Simulation summary

Compound  Symmetry  System  Method  Average volume per atom [Å^3/atom]
HfZr5N6  C2/m  -  PET-OMAD-S (machine-learned potential)  11.7
WMoRhCo  Pmmm  at 7.5 gigapascals  DFT (PBE)  13.6
SiGe  P3m1  -  GFN1-xTB (tight binding)  23.1
Hf2TiNbO8  P2  -  CHGNet 0.3.0 (machine-learned potential)  13.5
Hg5S4Se  Cm  -  MACE-MPA-0 (machine-learned potential)  27.9
Ni2GeNb  Pmmn  -  DFT (PBE)  13.6
Na6CSe  P-6m2  -  DFT (PBEsol)  22.4
PbSrZr2O6  Fm-3m  -  DFT (LDA)  13.9
GaAl6P7  I-4m2  -  PET-OMat-S+D3(BJ) (machine-learned potential)  20.2
Pb2SSe  P3m1  -  PET-OMAD-S (machine-learned potential)  33.3
Na2GaAlO4  C2/m  -  rSCAN  9.8
TiPd2Zn  P4/mmm  -  DFT (PBEsol)  14.5
PtPdCl8  Imm2  -  PET-MAD-S 1.6 (machine-learned potential)  22.7
BiTiO3  R3m  -  SevenNet-l3i5 (machine-learned potential)  13.2
GaAlBP3  P3m1  -  PET-MAD-S 1.6 (machine-learned potential)  17.4
TiTaGe2  P4/mmm  -  DFT (r2SCAN)  16.2